crystal; case; theory; remark; infrared intensity (per cell, field normal to the surface) [km/mol]
OH-terminated α-cristobalite SiO2(101) with 4.9 single Si-OH groups per nm²; "band of the bend of OH bonded to Si (mixed with the motion of the slab's own bonds; Si-O stretch of OH bonded to Si; the 3rd highest in wavenumber of 3 such; one mode per cell) at the reacting site after the step Mo(CO)6 → Mo(CO)5* + CO, 1.6 nm² cell"; r²SCAN+rVV10; "not checked against measurements; the product may have lower forms; less sure, as it couples to atoms that were held"; 39
H–Si(100)(2×1) with one Si–H bond per dimer atom; band of the bend of SiH bonded to three Si (4 modes per cell) at the reacting site after the step Si-H* + RuCp2 → Si-Ru(C5H5)* + CpH, 1.2 nm² cell; r²SCAN+rVV10; "not checked against measurements; this method's intensities are noisy on Si and Ge, and weak ones by twofold or more; the product may have lower forms"; 0.2